DFT results

Compound	Space group	Case	Theory	Result
tristrontium silicate	#130	germanium incorporated on the oxygen sublattice (4-fold site), 1 in 20	HSE	lattice constant a 7.118 Å; lattice constant c 11.05 Å; mean distance from the doped site to its nearest neighbour 2.048 Å; change in volume per atom 5.071 %
YPdAuIn(110) surface	#216	7.2 Å film	r²SCAN	mean distance to the nearest neighbour 2.863 Å; distance between the film's outermost nuclei 5.052 Å; shortest distance between two atoms 2.782 Å
WInO4(010) surface	#65	14.1 Å film	BEEF-vdW	density of states within about 0.2 eV of the Fermi level 0.507 states/eV per atom
LaNb2Al4	#139	-	SG4	density of states within about 0.2 eV of the Fermi level 0.844 states/eV per atom